First-principles data

RPBE ΔSCF on r2SCAN+rVV10 geometries run on bare Co(0001), surface Co atom (bonded to 9 Co, and to Cl of the adsorbate; 0.1 Å above the adsorbate-free surface's top heavy atom; one of 6 alike) beside reacted MoCl5 (split into Cl4Mo (on Co) and Cl (on Co)), coverage 1.19 per nm² (remark: its lab check passed, but had no case like this; other products may be lower; about the mean of a spin-split line) finished: Co 2p3/2 chemical shift referenced to the substrate's own Co 2p3/2 line = -0.23 eV